Crystal  System  Method  Remark  Result
amorphous InGaZnO4 with 6.9 OH groups/nm²  Cl atom (in ClH2OSi; bonded to Si; accepting an H bond from O) of the adsorbed product of the step O-SiHCl2* + H2O → O-SiHCl(OH)* + HCl (earlier: SiHCl3 binds at O-H and loses Cl as HCl), surface coverage 0.86 nm⁻²  HSE06 ΔSCF on r2SCAN+rVV10 geometries  its lab check passed, but had no case like this; one small patch, and a learned potential made the glass; the surface is metastable, as it has a lower form; the product may have lower forms  EB(Cl 2p3/2) (adsorbate-free surface E_vac = 0, calibrated to one experimental line) 204.45 eV
Al(N(CH3)2)Cl2* → AlCl2* + N(CH3)2* over the Al/Ru-terminated RuAl (110) surface  -  RPBE//rev-vdW-DF2  -  ETS − EIS, with the adsorbed reactant as initial state 0.62 eV; apparent activation energy relative to the gas-phase reactant -0.47 eV
reaction TiBr4* → TiBr3* + Br* on Al-terminated γ-TiAl(110) precovered with 8.8 CH3 per nm²  A = 1.37 nm²  rev-vdW-DF2  this method missed its lab check on clean surfaces' barriers; the surface itself rearranges; counts from the reactant's rearranged layer; the top may be too high, as its layer is in a higher form than the reactant's; the search may have missed a lower arrangement of the layer; may include a further rebuilding of the surface; the layer is metastable; only an estimate, as no saddle converged  apparent activation energy relative to the gas-phase reactant 0.34 eV
oxygen interstitial (O_i) in the vicinity of the Al2O3–4H-SiC(0001) interface  C-face 4H-SiC(000-1)/Al2O3 interface 2, 5.0 Å on the 4H-SiC side, 1 C + 2 Si coordination for charge +2, 3 Si coordination for charge -2  TASK  one site in one model; involves a charge that breaks a bond of the interface's own; the same calculation in HSE06 missed its lab check  trap energy ET − EV for the 0/-1 transition, with EV of 4H-SiC 1.95 eV; trap energy ET − EV for the -1/-2 transition, with EV of 4H-SiC 2.70 eV